Computed values

Compound & Space group & System & Functional & Remark & Net moment [μB per atom] \\
\hline
InPt2Gd & #194 & (10-10) slab, 11.8 Å film & HSE06 & - & 1.80 \\
GdPt2Ge2 & P4/nmm & - & r²SCAN & - & 1.45 \\
Cu3SrO4 & #65 & - & PBEsol & - & 0.05 \\
AlZn4Ti5 & #123 & - & r²SCAN & doubtful & 0.43 \\
Ag3MnSe4 & #121 & - & PBEsol & - & 0.26 \\
NiCo8Fe2Mn & #35 & (010) slab, 15.7 Å film & PBEsol & - & 1.70 \\
L21 GaCo2Ta & - & (110) slab, 6.2 Å film & HSE06 & - & 0.55 \\
WV2Si6 & #21 & (001) slab, 12.7 Å film & r²SCAN & - & 0.17 \\
VFrTe2 & #15 & (001) slab, 11.3 Å film & HISS & - & 0.50 \\
Co3RhMn4 & #139 & (100) slab, 4.0 Å film & AM05 & - & 2.75 \\
Au4MnY & - & film with its surfaces parallel to the (110) planes, about 8 Å thick, with Cu for the outermost Au & HSE06 & - & 0.77 \\
L10 NiCo & - & (110) slab, 3.4 Å film & r²SCAN+SOC & - & 1.36 \\